Computed values

Formula; System; Theory; Remark; (+1/0) charge transition level above the a-Hf0.5Zr0.5O2 VBM [eV]; Trap depth below the conduction band of amorphous Hf0.5Zr0.5O2, +1/0 transition [eV]; (+1/0) charge transition level above the a-SiO2 VBM [eV]; Trap depth below the conduction band of amorphous SiO2, +1/0 transition [eV]
V_O near the a-Hf0.5Zr0.5O2/a-SiO2 interface; 0.3 Å into the amorphous Hf0.5Zr0.5O2 from interface 1, at a site bonded to 1 Si + 1 Zr; HSE06; "one site in one model; a metastable level; this method missed its lab check"; 2.43; 2.87; 3.21; 4.26